{"compound": "gas-phase dissociative attachment (e + HfCl3(NC4H8) → NC4H8 + HfCl3⁻)", "system": "ligand: pyrrolidino", "method": "PBE0-D3(BJ)//ωB97X-D3(BJ)", "remark": "not checked against measurements", "thermodynamic energy threshold E_thr at 0 K [eV]": 2.88}
{"compound": "gas-phase ion-pair formation e⁻ + SnH3(NMe2) → SnH3⁻ + NMe2⁺ + e⁻", "method": "r²SCAN-D4//ωB97X-D3(BJ)", "remark": "not checked against measurements; a ground state's spin is unsure; the ion is taken intact, though it has a lower isomer", "thermodynamic energy threshold E_thr at 0 K [eV]": 9.02}
{"compound": "the gas-phase ion-pair formation e⁻ + CrOF → CrO⁺ + F⁻ + e⁻", "method": "r²SCAN-D4//ωB97X-D3(BJ)", "remark": "not checked against measurements", "thermodynamic energy threshold E_thr at 0 K [eV]": 10.81}
{"compound": "the gas-phase dissociative electron attachment e⁻ + GeMeI → GeI + CH3⁻", "method": "ωB97M-V//ωB97X-D3(BJ)", "remark": "not checked against measurements", "thermodynamic energy threshold E_thr at 0 K [eV]": 2.58}
{"compound": "the gas-phase ion-pair formation e⁻ + COBr → CO⁺ + Br⁻ + e⁻", "method": "PBE0-D3(BJ)//ωB97X-D3(BJ)", "remark": "not checked against measurements", "thermodynamic energy threshold E_thr at 0 K [eV]": 10.93}
{"compound": "gas-phase ion-pair formation e⁻ + Al(allyl)2 → Al(allyl)⁺ (rearranged) + allyl⁻ + e⁻", "method": "CCSD(T)//ωB97X-D3(BJ)", "remark": "not checked against measurements", "thermodynamic energy threshold E_thr at 0 K [eV]": 8.37}
{"compound": "the gas-phase ion-pair formation e⁻ + ZrEt4 → ZrEt3⁺ (rearranged) + C2H5⁻ + e⁻", "method": "ωB97M-V//ωB97X-D3(BJ)", "remark": "not checked against measurements", "thermodynamic energy threshold E_thr at 0 K [eV]": 8.11}
{"compound": "OH⁻ formation from gaseous ZnH(OH) by electron-induced ion-pair dissociation, leaving ZnH⁺", "method": "r²SCAN-D4//ωB97X-D3(BJ)", "remark": "not checked against measurements", "thermodynamic energy threshold E_thr at 0 K [eV]": 10.73}
{"compound": "gas-phase dissociative electron attachment e⁻ + RhCp(CO)(PMe3) → Rh(CO)(PMe3)⁻ + Cp", "method": "ωB97M-V//ωB97X-D3(BJ)", "remark": "not checked against measurements", "thermodynamic energy threshold E_thr at 0 K [eV]": 2.83}
{"compound": "the gas-phase dissociative ionization e⁻ + CH2=C=O → CH2C⁺ + O + 2 e⁻", "system": "parent molecule: ketene", "method": "ωB97M-V//ωB97X-D3(BJ)", "thermodynamic energy threshold E_thr at 0 K [eV]": 18.49}
{"compound": "gas-phase dissociative ionization e⁻ + SeCl(OMe) → Se(OMe)⁺ + Cl + 2 e⁻", "method": "B2GP-PLYP-D3(BJ)//ωB97X-D3(BJ)", "remark": "not checked against measurements", "thermodynamic energy threshold E_thr at 0 K [eV]": 11.22}
{"compound": "the gas-phase dissociative electron attachment e⁻ + Te(SiH3)Cl → Te(SiH3)⁻ + Cl", "method": "CCSD(T)//ωB97X-D3(BJ)", "remark": "not checked against measurements", "thermodynamic energy threshold E_thr at 0 K [eV]": 0.09}
{"compound": "gas-phase dissociative electron attachment e⁻ + Ir(MeCp)(cod) → Ir(cod) + MeCp⁻", "system": "cod: 1,5-cyclooctadiene", "method": "PBE0-D3(BJ)//ωB97X-D3(BJ)", "remark": "not checked against measurements", "thermodynamic energy threshold E_thr at 0 K [eV]": 3.36}
{"compound": "the gas-phase dissociative electron attachment e⁻ + WF3Cl2 → WF2Cl2⁻ + F", "method": "ωB97M-V//ωB97X-D3(BJ)", "remark": "not checked against measurements", "thermodynamic energy threshold E_thr at 0 K [eV]": 2.14}
{"compound": "electron-attachment-induced fragmentation of vapor-phase CoOI into CoO⁻ and neutral I", "method": "ωB97M-V//ωB97X-D3(BJ)", "remark": "not checked against measurements; a ground state's spin is unsure", "thermodynamic energy threshold E_thr at 0 K [eV]": 1.12}
{"compound": "gas-phase dissociative electron attachment e⁻ + InH(NMe3) → In(NMe3) + H⁻", "method": "ωB97M-V//ωB97X-D3(BJ)", "remark": "not checked against measurements", "thermodynamic energy threshold E_thr at 0 K [eV]": 1.90}